{"formula": "InP (F-43m) with C on 1.56% of the P sites (3.1×10²⁰ cm⁻³)", "case": "periodic array of neutral dopants, at the undoped r2SCAN+rVV10 lattice, no spin-orbit coupling", "xc": "r2SCAN", "remark": "not checked against measurements", "band velocity relative to the undoped band's (corrected for the array's band folding, at the Fermi surface)": 0.98, "spectral weight kept by the unfolded band (at the Fermi surface) [%]": 98, "share of the band on C (at the Fermi surface) [%]": 1.7, "share of the band on the replaced atom before doping (at the Fermi surface) [%]": 1.2}
{"formula": "SiGe (F-43m) with Pb on 6.25% of the Si sites (1.5×10²¹ cm⁻³)", "case": "ordered alloy, periodic array of neutral dopants, at the undoped r2SCAN lattice, no spin-orbit coupling", "xc": "HSE06 on r2SCAN geometries", "remark": "not checked against measurements", "band velocity relative to the undoped band's (corrected for the array's band folding, conduction band, at the level that one electron per dopant would reach)": 1.01, "spectral weight kept by the unfolded band (conduction band, at the level that one electron per dopant would reach) [%]": 94, "share of the band on Pb (conduction band, at the level that one electron per dopant would reach) [%]": 4.7, "share of the band on the replaced atom before doping (conduction band, at the level that one electron per dopant would reach) [%]": 3.0}
{"formula": "ZnO (space group P6_3mc) doped with 5.9×10²⁰ cm⁻³ of Hf replacing 1.39% of the Zn atoms", "case": "periodic dopants in the neutral charge state, lattice vectors of the r2SCAN-relaxed undoped host, spin-orbit effects omitted", "xc": "LAK on r2SCAN geometries", "remark": "not checked against measurements", "band velocity relative to the undoped band's (corrected for the array's band folding, at the Fermi surface)": 0.99, "spectral weight kept by the unfolded band (at the Fermi surface) [%]": 98, "share of the band on Hf (at the Fermi surface) [%]": 0.6, "share of the band on the replaced atom before doping (at the Fermi surface) [%]": 0.6}
{"formula": "C-doped Si (Fd-3m, 3.12 at.% substitutional C, 1.5×10²¹ cm⁻³)", "case": "periodic dopants in the neutral charge state, lattice vectors of the r2SCAN-relaxed undoped host, spin-orbit effects omitted", "xc": "LAK on r2SCAN geometries", "remark": "not checked against measurements", "band velocity relative to the undoped band's (corrected for the array's band folding, conduction band, at the level that one electron per dopant would reach)": 0.95, "spectral weight kept by the unfolded band (conduction band, at the level that one electron per dopant would reach) [%]": 91, "share of the band on C (conduction band, at the level that one electron per dopant would reach) [%]": 3.4, "share of the band on the replaced atom before doping (conduction band, at the level that one electron per dopant would reach) [%]": 3.1}
{"formula": "crystalline germanium (Fd-3m) with 6.8×10²⁰ cm⁻³ of phosphorus impurities occupying 1.56% of the lattice sites", "case": "periodic arrangement of neutral dopant atoms, undoped bulk r2SCAN cell dimensions, without spin-orbit coupling, E_CBM evaluated at L", "xc": "TASK on r2SCAN geometries", "remark": "not checked against measurements", "band velocity relative to the undoped band's (corrected for the array's band folding, at the Fermi surface)": 0.96, "spectral weight kept by the unfolded band (at the Fermi surface) [%]": 87, "share of the band on P (at the Fermi surface) [%]": 7.0, "share of the band on the replaced atom before doping (at the Fermi surface) [%]": 1.6}
{"formula": "Si (Fd-3m) with Ga on 0.463% of the Si sites (2.3×10²⁰ cm⁻³)", "case": "periodic array of neutral dopants, at the undoped r2SCAN lattice, no spin-orbit coupling", "xc": "TASK on r2SCAN geometries", "remark": "not checked against measurements", "band velocity relative to the undoped band's (corrected for the array's band folding, at the Fermi surface)": 0.97, "spectral weight kept by the unfolded band (at the Fermi surface) [%]": 90, "share of the band on Ga (at the Fermi surface) [%]": 3.1, "share of the band on the replaced atom before doping (at the Fermi surface) [%]": 0.5}
{"formula": "heavily boron-doped Si3Ge (P-4m2) with 4.17% silicon-site substitution (1.5×10²¹ cm⁻³)", "case": "ordered alloy, periodic array of neutral dopants, site beside 4 Si, at the undoped r2SCAN lattice, site symmetry -42m, no spin-orbit coupling", "xc": "HSE06 on r2SCAN geometries", "remark": "not checked against measurements; another form is close in energy, and other methods may prefer it", "band velocity relative to the undoped band's (corrected for the array's band folding, at the Fermi surface)": 1, "spectral weight kept by the unfolded band (at the Fermi surface) [%]": 99, "share of the band on B (at the Fermi surface) [%]": 3.3, "share of the band on the replaced atom before doping (at the Fermi surface) [%]": 2.7}
{"formula": "aluminum-doped R3m InGaZnO4 with a dopant concentration of 3.1×10²¹ cm⁻³ (25% of the gallium sites)", "case": "Ga and Zn ordered into separate layers, periodic impurities in the neutral charge state, lattice vectors from r2SCAN before doping, SOC off", "xc": "HSE06 on r2SCAN geometries", "remark": "not checked against measurements", "band velocity relative to the undoped band's (corrected for the array's band folding, conduction band, at the level that one electron per dopant would reach)": 0.99, "spectral weight kept by the unfolded band (conduction band, at the level that one electron per dopant would reach) [%]": 98, "share of the band on Al (conduction band, at the level that one electron per dopant would reach) [%]": 1.4, "share of the band on the replaced atom before doping (conduction band, at the level that one electron per dopant would reach) [%]": 4.3}